When monoclinic AgGa5Te8 (C2) is calculated with r2SCAN+rVV10, the electrons per atom (filled shells, Ag 4d) is 9.9, the band centre from the valence band top (filled shells, Ag 4d) is -3.90 eV, the electrons per atom (filled shells, Ga 4s) is 1.2, the band centre from the valence band top (filled shells, Ga 4s) is -7.28 eV, the electrons per atom (filled shells, Ga 4p) is 1.9 and the electrons per atom (filled shells, Te 5s) is 1.7.
When tetragonal LaRuPdGe2 (I-4m2) is calculated with r²SCAN, the electrons per atom (filled shells, Pd 4d) is 9.2, the band centre from the Fermi level (filled shells, Pd 4d) is -4.11 eV, the electrons per atom (filled shells, Ge 4s) is 1.3, the band centre from the Fermi level (filled shells, Ge 4s) is -9.29 eV, the electrons per atom (filled shells, Ge 4p) is 2.7 and the band centre from the Fermi level (filled shells, Ge 4p) is -3.51 eV.
We ran r²SCAN on RaSi7N10 (Pc) and found that its electrons per atom (filled shells, Si 3p) is 1.1, its band centre from the valence band top (filled shells, Si 3p) is -5.02 eV, its electrons per atom (filled shells, N 2p) is 4.6 and its band centre from the valence band top (filled shells, N 2p) is -3.54 eV.
We ran r²SCAN on monoclinic Y2Zr3Ni2 (C2/m) and found that its electrons per atom (filled shells, Y 4d) is 2.1, its band centre from the Fermi level (filled shells, Y 4d) is -1.44 eV, its electrons per atom (filled shells, Zr 4d) is 3.1, its band centre from the Fermi level (filled shells, Zr 4d) is -1.62 eV, its electrons per atom (filled shells, Ni 3d) is 8.8 and its band centre from the Fermi level (filled shells, Ni 3d) is -2.45 eV.
When Ti2TaZn6 (P6/mmm) is calculated with r²SCAN, the electrons per atom (filled shells, Ti 3d) is 3.2, the band centre from the Fermi level (filled shells, Ti 3d) is -1.44 eV, the electrons per atom (filled shells, Ta 5d) is 4.7, the band centre from the Fermi level (filled shells, Ta 5d) is -2.11 eV, the electrons per atom (filled shells, Zn 3d) is 9.9 and the band centre from the Fermi level (filled shells, Zn 3d) is -7.43 eV.
We ran r²SCAN on monoclinic Pt2Cu3Zn (P21/m) and found that its electrons per atom (filled shells, Pt 5d) is 9.3, its band centre from the Fermi level (filled shells, Pt 5d) is -3.28 eV, its electrons per atom (filled shells, Cu 3d) is 9.8, its band centre from the Fermi level (filled shells, Cu 3d) is -2.73 eV, its electrons per atom (filled shells, Zn 3d) is 10 and its band centre from the Fermi level (filled shells, Zn 3d) is -7.45 eV.
When monoclinic Li2YBiTe4 (P2/m) is calculated with r2SCAN+rVV10, the electrons per atom (filled shells, Y 4d) is 1.8, the electrons per atom (filled shells, Bi 6s) is 2.0, the band centre from the valence band top (filled shells, Bi 6s) is -10.50 eV, the electrons per atom (filled shells, Bi 6p) is 2.5, the electrons per atom (filled shells, Te 5s) is 1.8 and the band centre from the valence band top (filled shells, Te 5s) is -10.35 eV.
We ran r²SCAN on orthorhombic Y8MgNi2Al (Imm2) and found that its electrons per atom (filled shells, Y 4d) is 2.1, its band centre from the Fermi level (filled shells, Y 4d) is -1.33 eV, its electrons per atom (filled shells, Ni 3d) is 8.9, its band centre from the Fermi level (filled shells, Ni 3d) is -2.07 eV, its electrons per atom (filled shells, Al 3p) is 2.7 and its band centre from the Fermi level (filled shells, Al 3p) is -1.87 eV.
We ran r2SCAN+rVV10 on C14H9IN2 (P-1) and found that its electrons per atom (filled shells, C 2p) is 2.8, its band centre from the valence band top (filled shells, C 2p) is -5.08 eV, its electrons per atom (filled shells, H 1s) is 0.7, its band centre from the valence band top (filled shells, H 1s) is -6.11 eV, its electrons per atom (filled shells, N 2p) is 3.5 and its band centre from the valence band top (filled shells, N 2p) is -3.58 eV.
We ran r²SCAN on monoclinic Na2NbReO6 (P21/c) and found that its electrons per atom (filled shells, Nb 4d) is 2.7, its band centre from the Fermi level (filled shells, Nb 4d) is -5.78 eV, its electrons per atom (filled shells, Re 5d) is 4.3, its band centre from the Fermi level (filled shells, Re 5d) is -5.63 eV, its electrons per atom (filled shells, O 2p) is 4.9 and its band centre from the Fermi level (filled shells, O 2p) is -5.07 eV.
When orthorhombic Tl2UF6 (Immm) is calculated with r2SCAN+U, the electrons per atom (filled shells, U 5f) is 2.6, the band centre from the valence band top (filled shells, U 5f) is -1.18 eV, the electrons per atom (filled shells, F 2p) is 5.5 and the band centre from the valence band top (filled shells, F 2p) is -4.72 eV.
We ran r2SCAN+U on monoclinic bismuth manganite (Cc) and found that its electrons per atom (filled shells, O 2p) is 5.0 and its band centre from the Fermi level (filled shells, O 2p) is -4.10 eV.